Computed values

| Formula | Symmetry | Case | experimental value | Method | Remark | Result |
|---|---|---|---|---|---|---|
| (11-20) rhombohedral gallium aluminum oxide GaAlO₃ surface | R-3 | t_film = 4.9 Å | - | PBE0@PBE | - | ionization potential (IP) 8.5 eV |
| beta-gallium monosulfide | - | - | a = 3.57, c = 15.4 Å (hexagonal), density 3.75 g/cm³ (hexagonal) | PBE+D3(BJ) | - | cell parameter a 3.591 Å; unit-cell parameter c 15.45 Å; crystallographic density Dx 3.920 g/cm³; mean NN distance 2.341 Å; average spacing between neighboring layers 7.723 Å |
| nickel monoarsenide (NiAs) | - | (11-20)-oriented slab, thickness ≈ 7 Å, Co substituted for the outermost Ni | - | revPBE | - | average DOS within approximately ±0.2 eV of the Fermi level 0.599 states/eV per atom |
| monoclinic Pd₄SiGe₃ | Pm | - | - | MS2 | doubtful: it includes the strain energy of another functional's geometry | mixing enthalpy with respect to Pnma PdSi and Pnma PdGe 3.781 meV atom⁻¹ |
| 4H-SiC | P63mc | (10-10) surface, 5.4 Å film, hydrogen-capped | bulk SiC (4H, P63mc): band gap 3.2 eV (298 K) | HSE06 | - | calculated band gap 4.2 eV |
| (100) orthorhombic AlB₂N₂P surface | Imm2 | t_film = 4.0 Å | - | PBEsol | - | mean NN distance 1.665 Å; height difference between the highest and lowest nuclei in the film 3.679 Å; separation of the closest pair of atoms 1.515 Å |
| orthorhombic intermetallic Fe₅PtNi₄ | Pmmm | Co-on-Ni substitution (next to 8 Fe, 3 Ni and 1 Pt), 25% Co doping | - | SCAN | - | average DOS within approximately ±0.4 eV of the Fermi level 0.667 states/eV per atom; spin polarization P close to the Fermi level -56.97 %; total spin moment ms of the cell 18.84 Bohr magnetons; highest spin magnetic moment among all atomic sites 3.065 Bohr magnetons |
| NaLi5CdBr8 | Immm | - | - | PBEsol | - | direction-averaged optical dielectric constant 3.598 |
| GeSiO4 | Cmmm | (100) surface, 12.3 Å film | - | HSE06@PBE | - | calculated Eg^dir 4.457 eV |
| orthorhombic manganese iron germanide Mn₃Fe₃Ge₂ | Amm2 | - | - | PBE | - | E_form -0.1 eV/atom |
| (100) tetragonal iridium cobalt nickel silicide IrCoNiSi₆ surface | I4mm | t_film = 7.7 Å | - | PBE | - | E_surf 1.3 J m⁻² |
| (11-20) rhombohedral SnGeTe₂ surface | R3m | t_film = 10.7 Å | - | PBE | - | calculated band gap 0.4 eV |
| trigonal Mo₂S₂SeTe | P3m1 | neutral Se antisite on the Mo site (next to 3 S and 3 Te), 24-atom simulation cell, with respect to the elemental phases | - | r2SCAN | doubtful: it includes the strain energy of another functional's geometry | energy of formation 4.9 eV |
| monoclinic tantalum tungsten molybdenum sulfide Ta₂WMoS₈ | Cm | - | - | PBE+D3(BJ) | - | average DOS within approximately ±0.4 eV of the Fermi level 0.404 states/eV per atom; mixing enthalpy with respect to Cm W₃MoS₈ and Cm Ta₃MoS₈ 3.637 meV atom⁻¹ |
| 2H-molybdenum(IV) selenide | P6₃/mmc | neutral Se vacancy, Mo-rich chemical potentials, 24 atoms per supercell, biaxial ε∥ = +3.6% in (0001) | - | PET-OMat-S (machine-learned potential) | doubtful: it includes the strain energy of another functional's geometry | energy of formation 2.1 eV |
| monoclinic indium gallium aluminum oxide InGa₂AlO₆ | Cm | - | - | LAK | doubtful: it includes the strain energy of another functional's geometry | E_form -2.4 eV/atom |
| monoclinic In₅AlP₃As₃ | Cm | - | - | PET-OMAD-S (machine-learned potential) | - | V/N 26 Å³ per atom |
| PbCdTe2 | Pmn21 | (100) surface, 9.1 Å film | - | PET-OMAD-S (machine-learned potential) | - | E_surf 0.2 J m⁻² |
| rhombohedral aluminum(III) oxide (Al₂O₃) | R3m | Ge-on-Al substitution (5-fold site), substituted fraction x = 1/14 | - | LDA | doubtful: it includes the strain energy of another functional's geometry | substitution energy E_sub 6.8 eV |
| AgTcO4 | I41/a | (001) surface, 11.1 Å film | - | PBE | - | electron affinity (EA) 5.7 eV |
| monoclinic lithium metatantalate (LiTaO₃) | C2/m | - | LiTaO3 (trigonal, R3c): density 7.45 g/cm³ (single crystal, 298 K) | PBEsol | - | crystallographic density Dx 6.590 g/cm³; mean NN distance 1.985 Å; cell parameter a 5.053 Å; b lattice parameter 9.564 Å; unit-cell parameter c 5.046 Å; ∠(a, c) of the conventional cell 102.9 deg |
| (001) NaCl-type tin monoarsenide surface | - | t_film = 11.4 Å | - | PBE | doubtful: it includes the strain energy of another functional's geometry | E_surf 0.3 J m⁻² |
| monoclinic hafnium titanium nitride HfTi₄N₅ | C2/m | C-on-N substitution (next to 2 Hf and 4 Ti), substituted fraction x = 1/15 | - | r2SCAN | doubtful: it includes the strain energy of another functional's geometry | substitution energy E_sub 1.7 eV |
| tetragonal SnZr₂SiO₈ | I-4m2 | - | - | PBE | - | lowest zone-center optical phonon frequency (negative if imaginary) 70.52 cm⁻¹; direction-averaged optical dielectric constant 4.540; polarization-averaged long-wavelength refractive index 2.131; double refraction (ne − no) 0.116 |
| rhombohedral CdPbSeTe | R3m | neutral Cd vacancy, 28 atoms/cell | - | PBEsol | - | calculated max. energy gap near EF 0.263 eV; calculated E_LUMO − E_HOMO 0.000 eV |
| orthorhombic hafnium zirconium nitride HfZr₂N₃ | Immm | - | - | PBEsol | - | E_form -1.9 eV/atom |
| trigonal gallium aluminum nitride GaAlN₂ | P3m1 | neutral N vacancy (next to 4 Ga), 32 atoms/cell | - | PBE+D3(BJ) | doubtful | total spin moment ms of the cell 0.188 Bohr magnetons; highest spin magnetic moment among all atomic sites 0.053 Bohr magnetons |
| InGaS3 | Cc | (010) surface, 13.3 Å film | - | PBEsol | - | ionization potential (IP) 6.0 eV |
| Se | Pbam | (110) surface, 18.1 Å film | - | LDA | doubtful | average DOS within approximately ±0.2 eV of the Fermi level 0.444 states/eV per atom |
| trigonal diiron silicide (Fe₂Si) | P-3m1 | (10-10) surface, t_film = 13.6 Å | - | LDA | doubtful: it includes the strain energy of another functional's geometry | E_surf 3.1 J m⁻² |
| (110) rock-salt lead monoselenide surface | Fm-3m | t_film = 4.4 Å | - | LDA | - | ionization potential (IP) 5.1 eV |
| (010) orthorhombic intermetallic WMo surface | Cmmm | t_film = 6.7 Å | - | RPBE | - | work function 4.6 eV |